First-principles data

1. substitutional Mn on the Ni sublattice at the Σ7 (321)/[-111] STGB in CsCl-type NiAl, substitutional at the most open Ni site, one solute per 0.92 nm²: r2SCAN (remark: not checked against measurements) segregation energy from a substitutional site in bulk NiAl (negative if bound) -0.56 eV